Compound, Case, Theory, Remark, E(+2/+1) − EV in terms of the 4H-SiC valence band edge [eV], +2/+1 ionization level below the CBM of 4H-SiC [eV], (+2/+1) charge transition level above the VBM of amorphous SiO2 [eV], Depth of the (+2/+1) defect level below the conduction band edge of amorphous SiO2 [eV]
interstitial O near the interface of SiO2 on 4H-SiC(11-20), "1.4 Å into the 4H-SiC from interface 1, bonded to 2 Si at charge +2, bonded to 3 Si at charge -2", hybrid DFT (HSE06), one site in one model; one charge is only metastable; includes a wider rearrangement of the stack; its rebonding leaves an atom further out short of a bond; the defect moves or rebonds away from this site; this method missed its lab check, -0.06, 3.20, 2.34, 5.13